Simulation summary

[r2SCAN] CuAu-I ordered In0.5Ga0.5As, substitutional tellurium impurity at the arsenic site paired with a substitutional zinc impurity at the gallium site, In and Ga in alternate (001) planes (the real alloy is mostly random), charge 0, atom: Te with 1 Ga at 2.69 Å, 1 Zn at 2.74 Å and 2 In at 2.82 to 2.83 Å, part of the defect: ground-state partial charge on tellurium from Bader analysis = -0.55 e
[r2SCAN] zinc blende cadmium(II) telluride, substitutional indium impurity at the cadmium site paired with the hydrogen interstitial, charge 0, atom: Te with 3 Cd at 2.81 Å and 1 In at 3.57 Å, 2.5 Å from the defect: ground-state partial charge on tellurium from Bader analysis = -0.59 e, Δq_Bader(Te) relative to the pristine bulk = 0.01 e